DFT results

We ran DFT (PBEsol) on triclinic CsTlIn2ICl3 (space group P1, No. 1) (ordered, space group P1, 45% unlike pairs) (remark: doubtful) and found that its harmonic mean of the directional hole effective masses is 1.149 m0.